DFT results

At the DFT (PBEsol) level, the (110) face of TiAu2 in I4/mmm (4.8-Å-thick slab) shows a workfunction of 4.7 eV.